Calculated properties

We ran r2SCAN-D4//ωB97X-D3(BJ) on an intermediate in the gas-phase ligand-exchange reaction IrF6 + Al(CH3)3 → Ir(CH3)F5 + Al(CH3)2F (quartet, whose only reacting bonds are the old Ir-F and the new Al-F) (remark: not checked against measurements; strong spin-orbit coupling is left out) and found that its 298 K enthalpy referenced to the isolated reactants is -189.9 kJ mol⁻¹.
When the product complex of the gas-phase protolysis Ni(CH2CHCH2)Cp + HCl → Ni(CH2CHCH2)Cl + CpH (singlet) is calculated with ωB97M-V//ωB97X-D3(BJ) (remark: not checked against measurements), the 298 K enthalpy referenced to the isolated reactants is -39.3 kJ mol⁻¹.
When an intermediate species in the vapor-phase oxidative addition Pt(CH3)2 + SiH2Cl2 → Pt(SiH2Cl)(CH3)2Cl (singlet, with both the old and the new bonds) is calculated with PW6B95-D3(BJ)//ωB97X-D3(BJ) (remark: not checked against measurements), the 298 K enthalpy referenced to the isolated reactants is -100.7 kJ mol⁻¹.
We ran PW6B95-D3(BJ)//ωB97X-D3(BJ) on the reactant complex of the gas-phase reaction Hf(CH3O)3Cp + B(OH)(OSiH3)2 → Hf(OB(OSiH3)2)(CH3O)3 + CpH (singlet; second reactant: a molecular model of boron's hydroxyl; surface modeled: silica) (remark: not checked against measurements) and found that its 298 K enthalpy referenced to the isolated reactants is -74.1 kJ mol⁻¹.
We ran PW6B95-D3(BJ)//ωB97X-D3(BJ) on the reactant complex of the gas-phase reaction Si(CH3)3(N(CH3)2) + Si(OH)2(OSiH3)2 → Si(CH3)3(OSi(OH)(OSiH3)2) + HN(CH3)2 (singlet; second reactant: a molecular model of a geminal silanol; surface modeled: silica) (remark: not checked against measurements) and found that its 298 K enthalpy referenced to the isolated reactants is -48.2 kJ mol⁻¹.
When the product complex of the gas-phase reaction Si(OCH3)3(CH2CH2CH3) + Si(OH)(NH2)3 → Si(NH2)3(OSi(OCH3)2(CH2CH2CH3)) + CH3OH (singlet; second reactant: a molecular model of a silanol on nitride; surface modeled: silicon nitride) is calculated with r2SCAN-D4//ωB97X-D3(BJ) (remark: not checked against measurements), the 298 K enthalpy referenced to the isolated reactants is -63.5 kJ mol⁻¹.
We ran PBE0-D3(BJ)//ωB97X-D3(BJ) on the product-side complex on the gas-phase ligand-exchange pathway from GeCl4 + Al(CH3)3 to GeCl3CH3 + Al(CH3)2Cl (singlet) (remark: not checked against measurements) and found that its 298 K enthalpy referenced to the isolated reactants is -160.4 kJ mol⁻¹.
We ran ωB97M-V//ωB97X-D3(BJ) on an intermediate of the gas-phase ligand exchange WCl6 + BH3 → WHCl5 + BH2Cl (singlet, with both the old and the new bonds) (remark: not checked against measurements) and found that its 298 K enthalpy referenced to the isolated reactants is -54.7 kJ mol⁻¹.
When the product complex (PC) for Al(CH3)2Cl + HI → Al(CH3)2I + HCl (protolysis, gas phase) (singlet) is calculated with PW6B95-D3(BJ)//ωB97X-D3(BJ) (remark: not checked against measurements), the 298 K enthalpy referenced to the isolated reactants is -16.2 kJ mol⁻¹.
When the MoCl5···SiF(OSiH3)3 reactant complex on the gas-phase pathway to MoCl4F + SiCl(OSiH3)3 (doublet; second reactant: a molecular model of a fluoride; surface modeled: silica) is calculated with PW6B95-D3(BJ)//ωB97X-D3(BJ) (remark: not checked against measurements), the 298 K enthalpy referenced to the isolated reactants is -43.0 kJ mol⁻¹.
We ran PBE0-D3(BJ)//ωB97X-D3(BJ) on the reactant complex of the gas-phase reaction Al(CH3CH(CH3)O)(CH3)2 + Si(NH2)4 → Al(NHSi(NH2)3)(CH3)2 + CH3CH(CH3)OH (singlet; second reactant: a molecular model of an amino group; surface modeled: silicon nitride) (remark: not checked against measurements) and found that its 298 K enthalpy referenced to the isolated reactants is -120.4 kJ mol⁻¹.
We ran PW6B95-D3(BJ)//ωB97X-D3(BJ) on the reactant complex of the gas-phase ligand exchange Pt(acac)2 + AlH3 → PtH(acac) + AlH2(acac) (singlet; acac: acetylacetonate) (remark: not checked against measurements) and found that its 298 K enthalpy referenced to the isolated reactants is -80.3 kJ mol⁻¹.
We ran ωB97M-V//ωB97X-D3(BJ) on an intermediate of the gas-phase reaction Al(CH3CH(CH3)O)(CH3)2 + Si(OH)(OSiH3)3 → Al(CH3)2(OH) + Si(OSiH3)3(OCH(CH3)2) (singlet, with both the old and the new bonds; second reactant: a molecular model of a lone silanol; surface modeled: silica) (remark: not checked against measurements) and found that its 298 K enthalpy referenced to the isolated reactants is -116.9 kJ mol⁻¹.
We ran PBE0-D3(BJ)//ωB97X-D3(BJ) on the reactant complex of the gas-phase ligand exchange WH2Cp2 + Al(CH3)2Cl → WHCp2Cl + AlH(CH3)2 (singlet) (remark: not checked against measurements) and found that its 298 K enthalpy referenced to the isolated reactants is -92.2 kJ mol⁻¹.
When the pre-reaction complex of the gas-phase ligand exchange Al(CH3)2Cl + BH3 → AlH(CH3)2 + BH2Cl (singlet) is calculated with ωB97M-V//ωB97X-D3(BJ) (remark: not checked against measurements), the 298 K enthalpy referenced to the isolated reactants is -118.8 kJ mol⁻¹.
We ran r2SCAN-D4//ωB97X-D3(BJ) on the reactant complex of the gas-phase protolysis Rh(Me-amd)(CO)2 + HCl → RhCl(CO)2 + HMe-amd (singlet; HMe-amd: N,N'-dimethylacetamidine, Me-amd: N,N'-dimethylacetamidinate) (remark: not checked against measurements) and found that its 298 K enthalpy referenced to the isolated reactants is -35.2 kJ mol⁻¹.